DFT results

With r2SCAN meta-GGA, we obtain for indium mercury oxide (In<sub>3</sub>Hg<sub>5</sub>O<sub>4</sub>) (space group Cm) an average DOS within approximately ±0.4 eV of the Fermi level of 0.226 states/eV per atom.